YScRhNi (space group F-43m), neutral antisite Sc on the Rh sublattice (Sc<sub>Rh</sub>), 32-atom cell, from the pure elements
functional: DFT-PBEsol
defect formation energy: 2.7 eV